a-SiO$_{2}$ (4.1 OH/nm²), reaction O-H* + HfCp(NMe2)3 → O-Hf(C5H5)(NMe2)2* + HNMe2 (HfCp(NMe2)3 = (cyclopentadienyl)tris(dimethylamido)hafnium) at a full inhibitor layer of (dimethylamino)dimethyl(octyl)silane (bound by SiMe2(nOct)(NMe2) + H* → SiC10H23* + C2H7N; 2.8 per nm²), less one molecule per cell,, 10 Pa gas pressure, 1.45 nm² cell
functional: transition-state theory on r2SCAN+rVV10
remark: not checked against measurements; an unconfirmed saddle; one patch of a glass that a learned potential made; the reference layer relaxed to a lower form; the slab has a lower form; with estimated vibrations
Arrhenius activation energy referenced to the adsorbed state at 250 °C: 0.88 eV
log10(A / s⁻¹) for the reaction from the adsorbed state at 250 °C: 9.3
decadic logarithm of the rate coefficient in s⁻¹ for reaction out of the adsorbed state at 250 °C: 0.8
log10 of the back-reaction rate constant in s⁻¹ at 250 °C: 5.0
log10 of the fraction of impinging molecules that react at 250 °C: -11.3

Ru(0001) + (2×2)-O_hcp at θ = 1/4, (cyclopentadienyl)tris(dimethylamido)hafnium adsorbed, lateral cell area: 1.01 nm²
functional: transition-state theory on rev-vdW-DF2//r2SCAN+rVV10
remark: not checked against measurements; crowded by its periodic images; the adsorbed molecule has a nearly broken bond
Arrhenius E$_{des}$ for intact molecular desorption at 250 °C: 1.83 eV
base-10 logarithm of the rate constant for desorption of the intact molecule in s⁻¹ at 150 °C: 1.9
base-10 logarithm of the rate constant for desorption of the intact molecule in s⁻¹ at 250 °C: 6.1
base-10 logarithm of the rate constant for desorption of the intact molecule in s⁻¹ at 350 °C: 8.9
base-10 logarithm of the rate constant for desorption of the intact molecule in s⁻¹ at 450 °C: 11.0

clean TiN(100) surface, tricarbonyl(trimethylenemethane)ruthenium adsorbed on a full inhibitor layer of p-toluidine (bound by toluidine → C7H8N* + ½ H2; 5.6 per nm²), less one molecule per cell,, lateral cell area: 1.78 nm²
functional: r2SCAN+rVV10
remark: its electronic state is in doubt
minimum C(molecule)–H(inhibitor) distance: 2.51 angstrom
Ru height of the precursor above the pristine layer's top heavy atom: 3.1 angstrom
q$_{Bader}$ of the adsorbed molecule: 0.00 e

a-HfO$_{2}$ (6.7 OH/nm²), reaction O-H* + GaMe3 → O-GaMe2* + CH4 (GaMe3 = trimethylgallium) at a full inhibitor layer of (dimethylamino)trimethylsilane (bound by SiMe3(NMe2) + H* → SiC3H9* + C2H7N; 2.5 per nm²), less one molecule per cell,, lateral cell area: 1.19 nm²
functional: r2SCAN+rVV10
remark: not checked against measurements; one patch of a glass that a learned potential made
E$_{TS}$ relative to the separated reactants: -0.77 eV
E$_{a}$ from the adsorbed state: 0.33 eV
shift of the transition-state energy by the inhibitor, inhibited less uninhibited surface, each at its best site: -0.12 eV
ΔE$_{r}$ for forming the adsorbed products from the non-interacting reactants: -2.58 eV
reaction energy including product desorption, relative to the separated reactants: -2.32 eV

clean (111) facet of Cu, reaction [C4H9S]* + SiH2(NEt2)2 → NEt2* + [C4H9S]SiH2(NEt2) (SiH2(NEt2)2 = bis(diethylamino)silane) at a full inhibitor layer of butanethiol (bound by BuSH → C4H9S* + ½ H2; 6.1 per nm²), less one molecule per cell,, 10 Pa gas pressure, 1.48 nm² cell
functional: transition-state theory on rev-vdW-DF2//r2SCAN+rVV10
remark: not checked against measurements; from a constrained structure, not a true saddle; the final products' energy is unknown; with estimated vibrations
base-10 logarithm of the per-site net rate in s⁻¹ at 150 °C, assuming no competing reactions: -43.2
base-10 logarithm of the per-site net rate in s⁻¹ at 250 °C, assuming no competing reactions: -35.5
base-10 logarithm of the per-site net rate in s⁻¹ at 350 °C, assuming no competing reactions: -30.2

clean (110) facet of W, MoO2Br2 adsorbed on a full inhibitor layer of bis(dimethylamino)dimethylsilane (bound by SiMe2(NMe2)2 → SiC4H12N* + C2H6N*; 1.3 per nm²), 10 Pa gas pressure, 1.48 nm² cell
functional: transition-state theory on optB88-vdW//r2SCAN+rVV10
remark: not checked against measurements; with estimated vibrations
log10 θ$_{eq}$ of the intact molecule at 400 °C, neglecting reactions: -7.8